First-principles data

WMo7N8 in Cm, +3% biaxial strain in the (010) plane by SevenNet-0 (machine-learned potential) → energy relative to the unstrained structure 33.35 meV atom⁻¹, mean in-plane stress σ∥ (positive = tensile) 16.90 GPa